## OH-terminated amorphous HfO₂ (6.7 OH nm⁻²), tetrakis(dimethylamido)hafnium adsorbed on a full inhibitor layer of benzoic acid (bound by PhCOOH + OH* → C7H5O2* + H2O; 5.0 per nm²), 1.19 nm² periodic slab, gas held at 10 Pa
transition-state theory on optB88-vdW//r²SCAN+rVV10 results
remark: not checked against measurements; one patch of a glass that a learned potential made; with estimated vibrations
common logarithm of the fraction of sites occupied by the intact molecule at equilibrium at 250 °C, disregarding reactions: -6.3